First-principles data

Calculations on the reaction AlH3* + CuI* → AlH3I* + Cu* on Cu(111) with harmonic transition-state theory on RPBE//rev-vdW-DF2 (remark: close to its periodic image, so may depend on the cell's size; the barrier may be too low, as DFT didn't follow the whole path; a lower minimum lies just before the saddle; no saddle was found on the path) yield a log10 of the forward rate constant in site⁻¹ s⁻¹ at 200 °C and unit coverages of 9.4, a log10 of the forward rate constant in site⁻¹ s⁻¹ at 300 °C and unit coverages of 10.1 and a log10 of the forward rate constant in site⁻¹ s⁻¹ at 400 °C and unit coverages of 10.6.
Calculations on Ti(NH)F4* → Ti(HF)NF3* on N/Ti-terminated TiN(100) with harmonic transition-state theory on RPBE//rev-vdW-DF2 yield a log10(k_1/s⁻¹), forward step, T = 200 °C of -6.2, a log10(k_1/s⁻¹), forward step, T = 300 °C of -2.8, a log10(k_1/s⁻¹), forward step, T = 400 °C of -0.4 and a log10(k_−1/s⁻¹), reverse step, T = 300 °C of 11.6.
Calculations on the reaction Al(Me-amd)(CH3)* → Al(CH3)* + Me-amd* on Al/Sc-terminated Al3Sc(111) (Me-amd: N,N'-dimethylacetamidinate) with harmonic transition-state theory on optB88-vdW//rev-vdW-DF2 (remark: the same calculation in rev-vdW-DF2 missed its lab check on barriers; DFT didn't follow the whole path) yield a log10(k_1/s⁻¹), forward step, T = 200 °C of 8.0, a log10(k_1/s⁻¹), forward step, T = 300 °C of 8.7, a log10(k_1/s⁻¹), forward step, T = 400 °C of 9.1 and a log10 k_b (s⁻¹ per site, unit coverages) at 300 °C of 9.5.
With harmonic transition-state theory on r2SCAN+rVV10//rev-vdW-DF2, we obtain for CH3OH* → CH2OH* + H* on the Si-terminated TaSi2(10-12) surface (remark: the same calculation in rev-vdW-DF2 missed its lab check on barriers) a log10(k_1/s⁻¹), forward step, T = 200 °C of -0.4, a log10(k_1/s⁻¹), forward step, T = 300 °C of 1.9, a log10(k_1/s⁻¹), forward step, T = 400 °C of 3.6, a log10 k_b (s⁻¹ per site, unit coverages) at 300 °C of -1.9 and a log10 of the fraction of gas-phase collisions with the surface that lead to reaction at 300 °C of -9.0.
Calculations on the reaction CH3C(O)CC(CH)O* → CH2C(O)CC(CH)O* + H* on Ir(211) with harmonic transition-state theory on rev-vdW-DF2 (remark: this method missed its lab check on barriers) yield a log10(k_1/s⁻¹), forward step, T = 200 °C of 6.0, a log10(k_1/s⁻¹), forward step, T = 300 °C of 7.1, a log10(k_1/s⁻¹), forward step, T = 400 °C of 7.8 and a log10 k_b (s⁻¹ per site, unit coverages) at 300 °C of 2.9.
Calculations on the elementary step N(CH3)2* → CH3NCH2* + H* at the Al/Ni-terminated (110) surface of NiAl with harmonic transition-state theory on rev-vdW-DF2 (remark: this method missed its lab check on barriers) yield a log10(k_1/s⁻¹), forward step, T = 200 °C of 5.2, a log10(k_1/s⁻¹), forward step, T = 300 °C of 6.5, a log10(k_1/s⁻¹), forward step, T = 400 °C of 7.4 and a log10 k_b (s⁻¹ per site, unit coverages) at 300 °C of 7.4.
Calculations on the reaction CH3CC* → CH2CC* + H* on Ni(111) with harmonic transition-state theory on rev-vdW-DF2 (remark: this method missed its lab check on barriers) yield a log10(k_1/s⁻¹), forward step, T = 200 °C of 5.9, a log10(k_1/s⁻¹), forward step, T = 300 °C of 7.1, a log10(k_1/s⁻¹), forward step, T = 400 °C of 7.9 and a log10 k_b (s⁻¹ per site, unit coverages) at 300 °C of 8.1.
With harmonic transition-state theory on rev-vdW-DF2, we obtain for AlH(CH3)* dissociation into AlH* and CH3* on the Al/Rh-terminated RhAl(110) surface (remark: this method missed its lab check on barriers; a bond is so stretched that an adsorbate may be little more than its pieces; the barrier may be far too high, as the path may not begin at the reactant's lowest pose) a log10(k_1/s⁻¹), forward step, T = 200 °C of -2.0, a log10(k_1/s⁻¹), forward step, T = 300 °C of 0.4 and a log10(k_1/s⁻¹), forward step, T = 400 °C of 2.2.
Calculations on the elementary step HfHCl* → HfCl* + H* at the Hf/N-terminated (100) surface of HfN with harmonic transition-state theory on RPBE//rev-vdW-DF2 yield a log10(k_1/s⁻¹), forward step, T = 200 °C of -0.8, a log10(k_1/s⁻¹), forward step, T = 300 °C of 1.7 and a log10(k_1/s⁻¹), forward step, T = 400 °C of 3.4.
With harmonic transition-state theory on rev-vdW-DF2, we obtain for Al(N(CH3)3)* → Al* + N(CH3)3* on Al/Co-terminated CoAl(110) (remark: this method missed its lab check on barriers) a log10(k_1/s⁻¹), forward step, T = 200 °C of 2.9, a log10(k_1/s⁻¹), forward step, T = 300 °C of 4.7, a log10(k_1/s⁻¹), forward step, T = 400 °C of 6.0 and a log10 k_b (s⁻¹ per site, unit coverages) at 300 °C of 9.5.
With harmonic transition-state theory on RPBE//rev-vdW-DF2, we obtain for the NH3 + F → NH2 + HF reaction with all species adsorbed on Mo(321) a log10 of the forward rate constant in site⁻¹ s⁻¹ at 200 °C and unit coverages of 0.8, a log10 of the forward rate constant in site⁻¹ s⁻¹ at 300 °C and unit coverages of 2.8, a log10 of the forward rate constant in site⁻¹ s⁻¹ at 400 °C and unit coverages of 4.2 and a log10 k_b (s⁻¹ per site, unit coverages) at 300 °C of 9.7.
With harmonic transition-state theory on rev-vdW-DF2, we obtain for the bond scission of adsorbed NH2N that gives NH2* and N* on ruthenium (10-15) (remark: this method missed its lab check on barriers) a log10(k_1/s⁻¹), forward step, T = 200 °C of 10.9, a log10(k_1/s⁻¹), forward step, T = 300 °C of 11.3, a log10(k_1/s⁻¹), forward step, T = 400 °C of 11.6 and a log10 k_b (s⁻¹ per site, unit coverages) at 300 °C of -7.0.